DFT results

Formula  Space group  System  Theory  Result
As2Ba4BrH  R-3m, No. 166  biaxially strained by +3% in the (0001) plane  r2SCAN  lowest zone-centre optic mode frequency (negative when imaginary) 36.62 cm-1; ε∞ (isotropic average) 5.903; isotropically averaged refractive index n(λ → ∞) 2.430
Sc-Rh-Ni compound Sc2RhNi  P4/mmm, No. 123  -  vdW-DF-cx  lowest zone-centre optic mode frequency (negative when imaginary) 130.4 cm-1
copper zinc bromide (Cu2ZnBr4)  P-42m, No. 111  at 1.5 gigapascals  HSE06  volume change -5.495 %
gallium aluminum selenide (GaAlSe3)  Cc, No. 9  -  r2SCAN  direction-averaged hole mass mh (harmonic mean) 1.070 m0; GH 22.86 GPa; aggregate Young's modulus Y (VRH) 55.84 GPa; ω_max(Γ) of the simulation cell 412.4 cm-1; Hill-averaged Poisson ratio 0.221; speed of sound (longitudinal, polycrystalline) 3.825 km/s